rev-vdW-DF2 run on CH2OH* → CHOH* + H* on the Mo/Si-terminated (110) surface of tetragonal MoSi2 (remark: this method missed its lab check) finished: activation energy (Ea) relative to the adsorbed reactant state = 0.73 eV
LAK on r2SCAN geometries run on amorphous indium gallium zinc oxide with an atomic ratio of In:Ga:Zn = 3:2:1, O atom (bonded to 3 In and 1 Ga at 1.94 to 2.50 Å), defect-free, melt-quenched sample 5 (remark: such values missed their lab check; a learned potential made the glass) finished: C_Q (e²qQ/h) of ¹⁷O = 3.63 MHz
rev-vdW-DF2 run on reaction Zr(MeCp)(CH3)* → Zr(MeCp)* + CH3* on Si-terminated ZrSi2(021) (axes c < a < b) (remark: this method missed its lab check) finished: activation energy (Ea) relative to the adsorbed reactant state = 0.21 eV
HISS run on Cu on Ga's site with added H near the interface of amorphous SiO2 on amorphous InGaZnO4, 2.8 Å into the amorphous InGaZnO4 from interface 1 (remark: one site in one model; includes a wider rearrangement of the stack; not checked against measurements) finished: passivation reaction energy referenced to H2 molecules, with the Fermi level at mid-gap of amorphous InGaZnO4 (negative = exothermic) = -2.09 eV
PBEsol ΔSCF on r2SCAN+rVV10 geometries run on bare W(110) surface, C atom (in C8H13Pt; bonded to H and 2 C) of reacted Pt(MeCp)Me3 (split into C8H13Pt (on W) and CH3 (on W)), adsorbed at a surface density of 0.88 × 10¹⁴ per cm² (remark: not checked against measurements; other products may be lower) finished: core-level C 1s binding-energy shift (relative to C bonded to H, 2 C and Pt in gaseous Pt(MeCp)Me3, a mean over 2 such atoms, after adding the adsorbate-free surface's work function) = -1.70 eV
TASK run on an As vacancy near the interface of pseudomorphic In0.5Ga0.5As on InP(001), 3.7 Å into the In0.5Ga0.5As from interface 1, at a site bonded to 2 Ga + 2 In (remark: one site in one model; the defect moves or rebonds away from this site; not converged with the cell's size; the same calculation in HSE06 missed its lab check) finished: U_eff = E(q+1) + E(q−1) − 2E(q) at q = -2 = -0.23 eV
binary-encounter-Bethe (BEB) theory on G0W0 levels//ωB97X-D3(BJ) run on gaseous SnHCl3, name: trichlorohydridotin (remark: not checked against measurements) finished: electron energy at the ionization cross section maximum = 66 eV
rev-vdW-DF2 run on transition-state structure for F diffusing into the Ru(10-10) slab, F coverage 1.4 atoms/nm², between the most stable subsurface sites at depths of up to 2.15 Å and 2.15–4.3 Å finished: smaller of the two fluorine normal-mode frequencies transverse to the reaction path with the host immobilized = 518 cm^-1, higher of the two F vibrational frequencies perpendicular to the path (host atoms fixed) = 588 cm^-1